Within HSE06+BSE, Sr2LaTaO6 (C2/m) (keeping the Ba2LaTaO6 lattice) (remark: doubtful) is found to have a binding energy Eb of the lowest-energy direct exciton of 0.748 eV, an optical gap (lowest bright exciton) of 4.769 eV and a RI at 589 nm (incl. excitons) of 2.135. Within LDA, TiPtCoAl (F-43m) (remark: not the ground state; doubtful) is found to have an E_f of -0.78 eV atom⁻¹.